crystal  space group  case  theory  result
Al8AsPSb6  Amm2  strained +1.8% in shear between [001] and [100]  DFT (PBEsol)  strain-induced change in total energy 1.096 meV atom⁻¹; τ_shear 0.717 GPa
AlGaIn2O6  Cm  +2.25% uniaxial strain parallel to [010]  DFT-LDA  strain-induced change in total energy 2.993 meV atom⁻¹; uniaxial stress (tension positive) 4.154 GPa